DFT results

r2SCAN shifted to the HSE06 gap run on W2AgBaO8 (P-1) finished: refractive index at long wavelengths = 2.35, electronic permittivity = 5.50, birefringence at long wavelengths = 0.837, birefringence at 589 nm = 0.434, onset of direct absorption at 1 per μm = 1.91 eV, calculated onset above band gap = 0.27 eV
r2SCAN shifted to the HSE06 gap run on La3GdHf4O14 (R-3m) finished: refractive index at long wavelengths = 1.99, electronic permittivity = 3.96, refractive index at 589 nm = 2.02, birefringence at long wavelengths = 0.003, birefringence at 589 nm = 0.003, Abbe number = 48
r2SCAN+rVV10 shifted to the HSE06 gap run on NbIrSe4 (Pmn21) finished: refractive index at long wavelengths = 4.16, electronic permittivity = 17.3, refractive index at 589 nm = 4.04, birefringence at long wavelengths = 1.604, birefringence at 589 nm = 0.896, onset of direct absorption at 1 per μm = 0.58 eV
r2SCAN+rVV10 shifted to the HSE06 gap run on C4H6CuN3 (I-42d) finished: refractive index at long wavelengths = 1.82, electronic permittivity = 3.30, refractive index at 589 nm = 1.86, birefringence at long wavelengths = 0.053, birefringence at 589 nm = 0.066, Abbe number = 23
r2SCAN+rVV10 shifted to the HSE06 gap run on SrI2-type EuI2 finished: refractive index at long wavelengths = 1.97, electronic permittivity = 3.88, refractive index at 589 nm = 2.03, birefringence at long wavelengths = 0.018, birefringence at 589 nm = 0.020, Abbe number = 23
r2SCAN+U+rVV10 shifted to the HSE06 gap run on VMgBr4 (P2/m) finished: refractive index at long wavelengths = 1.88, electronic permittivity = 3.55, refractive index at 589 nm = 1.92, birefringence at long wavelengths = 0.044, birefringence at 589 nm = 0.050, Abbe number = 37
r2SCAN+U shifted to the HSE06 gap run on FeCoYO5 (P21/c) finished: refractive index at long wavelengths = 2.50, electronic permittivity = 6.26, refractive index at 589 nm = 2.99, birefringence at long wavelengths = 0.310, birefringence at 589 nm = 0.894, onset of direct absorption at 1 per μm = 2.12 eV
r2SCAN+rVV10 shifted to the HSE06 gap run on C8H2O4Br4 (C2/m) finished: refractive index at long wavelengths = 1.81, electronic permittivity = 3.27, refractive index at 589 nm = 1.86, birefringence at long wavelengths = 0.310, birefringence at 589 nm = 0.358, Abbe number = 22
r2SCAN+rVV10 shifted to the HSE06 gap run on K2SrCeSe4 (P2/m) finished: refractive index at long wavelengths = 2.28, electronic permittivity = 5.18, refractive index at 589 nm = 2.68, birefringence at long wavelengths = 0.218, birefringence at 589 nm = 0.502, onset of direct absorption at 1 per μm = 2.09 eV
r2SCAN+U shifted to the HSE06 gap run on K2Li3FeO4 (P21/c) finished: refractive index at long wavelengths = 1.72, electronic permittivity = 2.97, refractive index at 589 nm = 1.75, birefringence at long wavelengths = 0.014, birefringence at 589 nm = 0.016, Abbe number = 33
r2SCAN+rVV10 shifted to the HSE06 gap run on C8H8Cl2CoN2S2 (C2/c) finished: refractive index at long wavelengths = 1.92, electronic permittivity = 3.70, refractive index at 589 nm = 2.01, birefringence at long wavelengths = 0.458, birefringence at 589 nm = 0.577, Abbe number = 10
r2SCAN+U shifted to the HSE06 gap run on SrNi2V2O8·2H2O (C2/m) finished: refractive index at long wavelengths = 1.97, electronic permittivity = 3.87, refractive index at 589 nm = 2.02, birefringence at long wavelengths = 0.069, birefringence at 589 nm = 0.073, Abbe number = 26